Q: What does RPBE on r²SCAN+rVV10 geometries give for a slab of hexagonal wurtzite Al0.67Sc0.33N(0001) in contact on both sides with the (0001) surface of short-circuited ruthenium electrodes (8 cation planes thick, ordered alloy with zigzag chains of the rarer cation, hcp Ru strained to fit the film, abrupt single-domain model, with 2/3 N added for each outermost cation at its top interface, polarized away from the top interface) (remark: not checked against measurements)?
A: The electron barrier shift ΔΦ_e at the upper interface (nonstoichiometric minus stoichiometric) is 0.89 eV.

Q: What does r²SCAN+rVV10 give for a shorted capacitor of wurtzite AlN (0001) between Ru(0001) electrodes (8 cation planes thick, hcp Ru strained to fit the film, abrupt single-domain model, with 1/3 N added for each outermost cation at its top interface, polarized toward the top interface) (remark: not checked against measurements; sensitive to the k-mesh in the reference capacitor)?
A: The electron barrier shift ΔΦ_e at the upper interface (nonstoichiometric minus stoichiometric) is -0.22 eV.

Task: estimate the PBEsol on r²SCAN+rVV10 geometries result for a ferroelectric Pca2_1 Hf0.5Zr0.5O2(001) film sandwiched between Ti-terminated TiN(111) electrodes under short-circuit conditions (8 cation planes thick, ordered alloy, rock-salt TiN strained to fit the film, abrupt single-domain model, polarization counted from cubic fluorite, with V in place of all the outermost cations and 1/2 O added for each outermost cation at its top interface, polarized toward the top interface) (remark: not checked against measurements; sensitive to spin; the reference film became distorted at an interface).
Answer: electron barrier shift ΔΦ_e at the upper interface (nonstoichiometric minus stoichiometric) 1.34 eV

Task: estimate the RPBE on r²SCAN+rVV10 geometries result for a P4mm PbTiO3(001) slab between two RuO2-terminated SrRuO3(001) electrodes held at the same potential (17 cation planes, terminated by PbO, cubic perovskite SrRuO3 electrode lattice-matched to the film by strain, abrupt single-domain supercell, the film's outermost cations at the top interface exchanged entirely for Ca, polarized away from that Ca-substituted interface) (remark: not checked against measurements; sensitive to spin; a band edge is near the Fermi level in r2SCAN+rVV10, so carriers may spill into the film; a band edge is near the Fermi level in r2SCAN+rVV10, so carriers may spill into the film in the reference capacitor).
Answer: electron barrier shift ΔΦ_e at the upper interface (nonstoichiometric minus stoichiometric) 0.13 eV

Task: estimate the LDA on r²SCAN+rVV10 geometries result for a shorted capacitor of wurtzite AlN (0001) between Ti-ended TiN(111) electrodes (8 cation planes thick, rock-salt TiN strained to fit the film, abrupt single-domain model, with 1/3 N removed for each outermost cation at its top interface, polarized away from the top interface) (remark: not checked against measurements; sensitive to spin in the reference capacitor).
Answer: electron barrier shift ΔΦ_e at the upper interface (nonstoichiometric minus stoichiometric) -1.00 eV

Q: What does r²SCAN+rVV10 give for a polar Pca2_1 HfO2(111) slab between the (0001) faces of two ruthenium electrodes shorted together (6 cation planes thick, hcp Ru strained to fit the film, abrupt single-domain model, polarization counted from cubic fluorite, with 1 O removed for each outermost cation at its top interface, polarized away from the top interface) (remark: not checked against measurements)?
A: The electron barrier shift ΔΦ_e at the upper interface (nonstoichiometric minus stoichiometric) is -0.25 eV.

Task: estimate the TASK on r²SCAN+rVV10 geometries result for a short-circuited Pt(111)/Hf0.5Zr0.5O2(111)/Pt(111) capacitor with the film in the ferroelectric Pca2_1 phase (6 cation planes thick, ordered alloy, fcc Pt strained to fit the film, abrupt single-domain model, polarization counted from cubic fluorite, with 1 O removed for each outermost cation at its top interface, polarized toward the top interface) (remark: not checked against measurements; an electrode reconstructed; the film became polar in the plane at an interface; an electrode reconstructed in the reference capacitor).
Answer: electron barrier shift ΔΦ_e at the upper interface (nonstoichiometric minus stoichiometric) -1.42 eV

Task: estimate the LDA on r²SCAN+rVV10 geometries result for a ferroelectric Pca2_1 Hf0.5Zr0.5O2(001) film sandwiched between Ta-terminated TaN(111) electrodes under short-circuit conditions (8 cation planes thick, ordered alloy, rock-salt TaN strained to fit the film, abrupt single-domain model, polarization counted from cubic fluorite, with 1/2 O removed and 1/2 F added for each outermost cation at its top interface, polarized toward the top interface) (remark: not checked against measurements; an electrode reconstructed; an electrode reconstructed in the reference capacitor).
Answer: electron barrier shift ΔΦ_e at the upper interface (nonstoichiometric minus stoichiometric) -0.27 eV

Q: What does LDA on r²SCAN+rVV10 geometries give for a shorted capacitor of polar (Pca21) ZrO2 (001) between W(110) electrodes (8 cation planes thick, bcc W strained to fit the film, abrupt single-domain model, polarization counted from cubic fluorite, with 1/2 O added and 1/2 H added for each outermost cation at its top interface, polarized toward the top interface) (remark: not checked against measurements)?
A: The electron barrier shift ΔΦ_e at the upper interface (nonstoichiometric minus stoichiometric) is -0.52 eV.